Simulation summary

HfAgZn14 (No. 38)
functional: r²SCAN
interband ε2 (0.5 eV): 121
interband ε2 (0.75 eV): 93
interband ε2 (1 eV): 68
interband ε2 (1.25 eV): 54
interband ε2 (1.5 eV): 46
interband ε2 (2 eV): 33

Ba6Au5Sb (Immm)
functional: r²SCAN
interband ε2 (3 eV): 4.0
interband ε2 (5 eV): 5.1

SrCa2Ni (No. 63)
functional: r²SCAN+rVV10
interband ε2 (3 eV): 4.3
interband ε2 (5 eV): 1.8

Ca2CuRhN2 (Pmmm)
functional: r²SCAN
interband ε2 (3 eV): 7.5
interband ε2 (5 eV): 3.6